First-principles data

HSE06 run on MgSnCl6 (P312) finished: compression modulus = 33 GPa
HSE06 run on NaHSe (P21/m) finished: calculated band-gap energy = 3.50 eV